| Crystal | Symmetry | Functional | Density [g/cm³] | Energy above competing phases [meV/atom] | Cohesive energy [eV/atom] | States at Fermi level [per eV per atom] |
|---|---|---|---|---|---|---|
| WSc2O5 | #14 | r2SCAN | 6.69 | 70 | 6.92 | 0.07 |